{"formula": "the gas-phase ligand exchange TaH2(CH3)Cl2 + AlH3 → TaH3Cl2 + AlH2(CH3)", "xc": "collision-limit rate theory on PBE0-D3(BJ)//ωB97X-D3(BJ)", "remark": "not checked against measurements; no saddle was found, and the real rate may be far lower; the pair may be trapped as a complex", "base-10 logarithm of an upper limit to the limiting high-pressure rate constant k∞ in cm³ molecule⁻¹ s⁻¹ at 100 °C": -9.4, "base-10 logarithm of an upper limit to the limiting high-pressure rate constant k∞ in cm³ molecule⁻¹ s⁻¹ at 200 °C": -9.3, "base-10 logarithm of an upper limit to the limiting high-pressure rate constant k∞ in cm³ molecule⁻¹ s⁻¹ at 300 °C": -9.3, "base-10 logarithm of an upper limit to the limiting high-pressure rate constant k∞ in cm³ molecule⁻¹ s⁻¹ at 400 °C": -9.3}